Calculated properties

- NaSeTeY in I2_12_12_1, biaxially strained by -1.6% in the (001) plane: DFT (PBEsol) (remark: doubtful: it relaxed to a cell whose proportions differ from the given one's by over 8%) static k value 11.5
- AsLa2Se in P4/mmm: DFT-LDA (remark: without LO-TO splitting) maximum zone-center phonon frequency (no LO-TO splitting) 183 1/cm
- RhIn2 in Cmc21, -1.5% uniaxial strain along [001]: DFT (PBEsol) average volume per atom 21.7 A^3/atom
- silver calcium scandium fluoride (AgCaScF6) in P3: vdW-DF2 formation energy -3.67 eV atom⁻¹
- O5SeSrZn in C2/c: r2SCAN meta-GGA (remark: without LO-TO splitting) maximum zone-center phonon frequency (no LO-TO splitting) 737 1/cm
- magnesium mercury zinc sulfide (Mg2HgZn3S6) in P3m1: SevenNet-l3i5 (machine-learned potential) shear modulus (VRH average) 21.15 GPa, Hill-averaged Young's modulus 56.85 GPa, C11 93.67 GPa, C12 46.02 GPa, C13 40.02 GPa, C33 106.5 GPa
- intermetallic ZrHfPt in P4/nmm: DFT (PBEsol) density of states within about 0.2 eV of the Fermi energy 0.518 states/eV per atom, shear modulus (VRH average) 63.96 GPa, Hill-averaged Young's modulus 168.9 GPa, C11 249.4 GPa, C12 120.9 GPa, C13 126.5 GPa
- francium silver fluoride (FrAgF5) in C2/m: DFT (PBEsol) bulk modulus B0 21 GPa